Cu4Zn2Si2Te7Se (P1, triclinic) | PET-OMAD-S (machine-learned potential) | heat of formation: -0.15 eV atom⁻¹
In8TeSeS2 (Cm, monoclinic) | PET-OMAD-S (machine-learned potential) | heat of formation: -0.26 eV atom⁻¹